When an O atom (bonded to 2 Ga and 1 Zn; 3.19 Å from the defect) at an O vacancy holding one H (charge +1; as H on metal; the missing O was bonded to 2 Ga and 1 Zn; nearest metals Ga at 1.7 Å, Zn at 2.1 Å, Ga at 2.4 Å, Zn at 3.5 Å and Zn at 3.6 Å) in amorphous In-Ga-Zn-O (In:Ga:Zn = 1:1:2) is calculated with r2SCAN (remark: not checked against measurements; a learned potential made the glass; without the cell's charged background, about 0.2 eV higher per unit of positive charge; with the core hole its sign may differ), the O 1s XPS binding energy shift (initial-state approximation) referenced to the mean of all O sites in the defect-free film is 0.65 eV and the O 1s binding energy shift without final-state effects, relative to the same atom in the absence of the defect is 0.12 eV.
We ran HSE06 on a Si vacancy near the Si$_4$O$_5$N$_2$/Si(001) interface (1.0 Å inside Si, measured from interface 1, 1 O + 3 Si bonded) (remark: one site in one model; one charge is only metastable; a nearby site is lower; a lower state of another sort isn't counted; not converged with the cell's size; this method missed its lab check) and found that its E(-1/-2) − E$_V$, with E$_V$ of Si is 1.44 eV, its trap level depth E$_c$ − E$_t$ for the -1/-2 transition, relative to E$_c$ of silicon is -0.31 eV, its E$_t$ − E$_v$ (-1/-2), a-Si$_4$O$_5$N$_2$ is 3.94 eV and its trap depth below the conduction band of amorphous Si$_4$O$_5$N$_2$, -1/-2 transition is 2.07 eV.
When a C–Y defect pair (C$_{O}$–Y$_{Hf}$) in baddeleyite-type hafnium oxide (charge 0, spin 1/2, on the O site with 3 Hf at a mean 2.08 Å, about C1 symmetry, nucleus: O with 3 Hf at 2.06 to 2.09 Å, 2.76 Å from the atom with the most spin) is calculated with r²SCAN on HSE06 geometries, the ¹⁷O C$_Q$ is -0.79 MHz and the Voronoi spin population of the atom is 0.031 electrons.
We ran r²SCAN ΔSCF on r²SCAN+rVV10 geometries on a Mo atom (bonded to 4 N, and to 2 Mo of the surface) of intact adsorbed Mo(NtBu)2(NMe2)2 on clean Mo(110) surface (0.65 nm⁻² coverage) (remark: not checked against measurements; at best metastable, as a reacted form is lower; less sure for a transition metal in a compound) and found that its core-level Mo 3d5/2 binding-energy shift (relative to Mo bonded to 4 N in gaseous Mo(NtBu)2(NMe2)2, after adding the adsorbate-free surface's work function) is -2.27 eV, its initial-state part of the Mo 3d5/2 shift (relative to Mo bonded to 4 N in gaseous Mo(NtBu)2(NMe2)2, after adding the adsorbate-free surface's work function) is 0.65 eV and its final-state (screening) part of the Mo 3d5/2 shift (relative to Mo bonded to 4 N in gaseous Mo(NtBu)2(NMe2)2, after adding the adsorbate-free surface's work function) is -2.92 eV.
We ran PBE0-D3(BJ)/SMD//B3LYP-D4 on Si–O bond cleavage by H$_3$PO$_4$ in the low-k organosilicate cluster model Si(CH$_3$)(OH)$_2$-OSiH$_3$ in aqueous solution (1 additional explicit water molecule(s), etchant 1 mol/L, associative pathway) (remark: this method missed its lab check; the change with temperature is unreliable) and found that its log10 of the pseudo-first-order Eyring rate constant per bond in s⁻¹ at 80 °C and 1 mol/L etchant is -2.0 and its log10 of the pseudo-first-order Eyring rate constant per bond in s⁻¹ at 160 °C and 1 mol/L etchant is -1.0.
When a Bi–Te defect pair (Bi$_{Si}$–Te$_{Si}$) in diamond cubic silicon in Fd$\bar{3}$m (ground-state configuration in each charge state) is calculated with r2SCAN, the P$_{min}$ (q = 0), lowest principal value of the elastic dipole tensor P$_{ij}$ (P > 0 for expansion) is 14.2 eV, the median of the three elastic dipole tensor eigenvalues for the defect with charge 0 (positive when the crystal tends to expand) is 14.2 eV and the P$_1$ in the 0 charge state (elastic dipole principal values ordered P$_1$ ≥ P$_2$ ≥ P$_3$, positive for dilatation of the crystal) is 18.1 eV.
We ran r2SCAN on an O atom (bonded to 2 In and 2 Zn; 2.93 Å from the defect) at an O vacancy (charge +2; the missing O was bonded to 2 In and 1 Zn; nearest metals Zn at 2.2 Å, In at 2.3 Å, In at 2.4 Å, Zn at 2.7 Å and In at 3.0 Å) in amorphous In-Ga-Zn-O (In:Ga:Zn = 3:1:2) (remark: such values missed their lab check; a learned potential made the glass; includes a lasting rearrangement of the glass) and found that its ¹⁷O quadrupolar coupling constant C_Q is 2.27 MHz and its asymmetry η$_Q$ of the quadrupole coupling tensor is 0.79.
When the (10-10) surface of Os in P63/mmc (16.6 Å slab, relaxed in the 1×1 cell, cut between atomic planes 1.58 Å apart, for the outermost Os atom) is calculated with r2SCAN (remark: r2SCAN probably overstates the clean faces' magnetism), the outward displacement from the ideal bulk position is -0.12 Å, the in-plane displacement from the bulk position is 0.00 Å, the q$_{Bader}$ is -0.08 e, the minimum Os-Os distance is 2.623 Å and the site-resolved magnetic moment is 0.46 Bohr magnetons.
We ran r²SCAN+rVV10 on one adsorbed Pb atom on an Pt(111) substrate (remark: the program warned about an electronic state) and found that its distance to the closest Pt atom at the energetically most favorable site is 2.74 Å, its z$_{ad}$ − z$_{top}$(clean) at the lowest-energy site is 2.24 Å, its QTAIM (Bader) charge at the minimum-energy site is 0.78 e, its absolute Hirshfeld spin moment of the adatom at its most stable site is 0.00 Bohr magnetons and its hcp-hollow energy minus fcc-hollow energy is -0.001 eV.
We ran ωB97X-D3(BJ) on gaseous Mn(CF3)(CO)5 (name: pentacarbonyl(trifluoromethyl)manganese) and found that its energy of zero-point vibrations is 1.567 eV.
When an O vacancy near the interface of ZrO2/SiO2 on Si(001) (0.1 Å into the amorphous SiO2 from interface 3, the second interface of SiO2 with ZrO2, at a site bonded to 3 Zr, Fermi level at the VBM of Si, against O2 molecules) is calculated with r2SCAN (remark: one site in one model; not checked against measurements), the formation energy, charge state +1 is 5.72 eV and the formation energy, charge state 0 is 5.92 eV.
We ran r2SCAN on Ga vacancy near the pseudomorphic Al$_{0.25}$Ga$_{0.75}$N/GaN(0001) interface (interface 1 between Ga-polar GaN (0001) and Al$_{0.25}$Ga$_{0.75}$N, 6.2 Å into the GaN, site with 4 N bonds, ε$_F$ at VBM of GaN, α-Ga reference) (remark: one site in one model; a broken-symmetry spin state; not checked against measurements) and found that its formation energy, charge state +1 is 7.39 eV.
When Mo substituting for Si (Mo$_{Si}$) in 4H-silicon carbide (4H polytype, charge +1, spin 1/2, on the quasi-cubic site of Si, about Cs symmetry, nucleus: Si with 4 C at 1.88 to 1.90 Å, 3.18 Å from the atom with the most spin, mean of 6 alike) is calculated with HSE06 (remark: the isotropic part lacks core polarization), the isotropic hyperfine constant a(²⁹Si) is -36.7 MHz and the ²⁹Si anisotropic hyperfine parameter b (with A∥ = a + 2b) is -2.71 MHz.
We ran LDA on r²SCAN+rVV10 geometries on an unsupported w-ZnO(0001) film (P6_3mc, 7 cation layers) (2×2 cell, with 2 × (OH⁻ added on the positive face and H⁺ added on the negative face), doped with 1 Ga for Zn and 1 N for O per 36 Å² cell, dopants in the outermost cation layer at the polarization's positive face) (remark: the same calculation in r2SCAN+rVV10 missed its lab check) and found that its Ga segregation energy relative to the film center, negative when favorable is -0.300 eV per Ga.
When Hf substituting for Ce (Hf$_{Ce}$) in fluorite ceria is calculated with DD-RSH-CAM, the shortest Hf–O bond length, q = +3 is 2.03 Å, the distance of the Hf atom from the lattice site, charge +3 is 0.47 Å, the shortest Hf–O bond length, q = +2 is 2.08 Å, the distance of the Hf atom from the lattice site, charge +2 is 0.38 Å, the shortest Hf–O bond length, q = 0 is 2.24 Å and the distance of the Hf atom from the lattice site, charge 0 is 0.01 Å.
We ran LDA + Kubo-Greenwood on PBEsol geometries on a random distribution of Hf on the Sc sublattice of scandium trialuminide in Pm$\bar{3}$m (c = 12.0/100 per lattice site, or 48% relative to Sc sites only, static ions, directional average) (remark: the extrapolation to zero broadening is over 20% unsure) and found that its residual (zero-temperature) resistivity is 8.3 μΩ cm and its residual electrical resistivity normalized by defect concentration is 0.69 μΩ cm per % of sites.
When a gain peak (mostly the C-H stretch of CH3 bonded to N; the lower in wavenumber of 2 such) in the infrared difference spectrum (after less before, reacting groups only, field normal to the surface, 20 cm-1 line width) of the step SiMe3(NMe2) → SiMe3* + NMe2* on bare W(110) (1.1 nm² cell) is calculated with r²SCAN+rVV10 (remark: not checked against measurements; the product may have lower forms), the IR band strength gained per cell, quoted for a single line with the same peak height is 3.6 km/mol.
When aniline adsorbed on bare amorphous Al2O3 (molecular adsorption, coverage 0.90 nm⁻²) is calculated with r²SCAN+rVV10 (remark: not checked against measurements; one small patch, and a learned potential made the glass), the adsorbate binding energy E$_b$ (more negative = stronger binding) is -1.80 eV.
When a 2-atom Ir cluster on Ge(100)-(2×1):H with one H on each dimer atom (most stable isomer identified, with any surface reaction) is calculated with r²SCAN+rVV10 (remark: this method missed its lab check; it reacts with the surface, and a lower structure may well be missing), the −E$_{form}$ per atom of the adsorbed cluster, relative to isolated adatoms (positive = stable) is 0.63 eV and the E/atom above the bulk metal is 1.30 eV.
When an O atom (bonded to 2 In and 1 Ga; 3.63 Å from the defect) at an O vacancy (charge 0; the missing O was bonded to 1 In and 2 Ga; nearest metals Ga at 1.3 Å, Ga at 1.8 Å, In at 2.4 Å, Ga at 3.3 Å and Ga at 3.6 Å) in amorphous ternary oxide containing indium and gallium in a mole ratio of 1 to 5 is calculated with r2SCAN (remark: not checked against measurements; a learned potential made the glass; with the core hole its sign may differ), the O 1s XPS binding energy shift (initial-state approximation) referenced to the mean of all O sites in the defect-free film is -0.46 eV and the O 1s binding energy shift without final-state effects, relative to the same atom in the absence of the defect is -0.02 eV.
When Ge substituting for S (Ge$_{S}$) in cubic zinc sulfide (optimal growth conditions for doping, Ge at 0 eV and S at -1.97 eV on a chemical-potential scale where the pure elements are 0) is calculated with r²SCAN with HSE06 band edges (remark: not checked against measurements), the E$_f$(q = +1, E$_F$ = E$_{VBM}$) is 1.39 eV, the E$_f$(q = 0, E$_F$ = E$_{VBM}$) is 2.59 eV, the E$_f$(q = -2, E$_F$ = E$_{VBM}$) is 7.26 eV and the defect formation energy with E$_F$ halfway between the VBM and CBM is 2.59 eV.
We ran HSE06-D3(BJ)//r²SCAN+rVV10 on the etch step *LaF + HF(g) → *LaF-F + H (on 1 O) (HF splitting its H-F bond; once the site has reacted with 1 HF) on clean hexagonal La$_2$O$_3$(0001) (in-plane cell area of 1.20 nm²) and found that its calculated thin-slab bandgap (before the etch step, surface states included) is 5.13 eV, its energy of the highest occupied state of the initial slab, referenced to vacuum is -6.24 eV, its vacuum-aligned LUMO level of the starting slab is -1.11 eV and its calculated thin-slab band gap including surface states with the products adsorbed is 5.26 eV.
When a tetragonal PbZr$_{0.5}$Ti$_{0.5}$O$_3$(001) thin film (space group P4mm) with gold (001) top and bottom electrodes shorted together (17 cation planes thick, ending in PbO, ordered alloy, fcc Au strained to fit the film, abrupt single-domain model, planes counted from the interface that the polarization points away from) is calculated with r²SCAN+rVV10 (remark: not checked against measurements), the electronic density of states D(E$_F$) in cation layer 7 is 6.4e-07 per eV per cation, the electronic density of states D(E$_F$) in cation layer 8 is 2.4e-06 per eV per cation, the electronic density of states D(E$_F$) in cation layer 9 is 1e-07 per eV per cation, the electronic density of states D(E$_F$) in cation layer 10 is 1.4e-06 per eV per cation, the electronic density of states D(E$_F$) in cation layer 11 is 7.6e-07 per eV per cation and the electronic density of states D(E$_F$) in cation layer 12 is 2e-05 per eV per cation.
We ran optB88-vdW//rev-vdW-DF2 on the reaction Co(iPr-amd)2* → Co(iPr-amd)* + iPr-amd* on Si-terminated CoSi2(111) precovered with 5.4 Cl per nm² (1.49 nm² cell, iPr-amd: N,N'-diisopropylacetamidinate) (remark: the same calculation in rev-vdW-DF2 missed its lab check on clean surfaces' barriers; a lower path may have been missed) and found that its transition-state level on the energy profile, with the gas-phase reactant as zero is -0.55 eV.